Simulation summary

With SCAN+rVV10, we obtain for Pt2CoCr (P4/mmm, #123) a density of states within about 0.4 eV of the Fermi level of 1.010 states/eV per atom, a spin polarisation near the Fermi level of -4.70 % and a largest spin moment on one atom of 2.977 μB.